Q: What does HSE12s give for Hf2CBi(11-20) surface [P6_3/mmc] (thickness t = 8.5 Å) (remark: doubtful)?
A: The mean density of states in a window of roughly ±0.2 eV centred on EF is 0.376 states/eV per atom.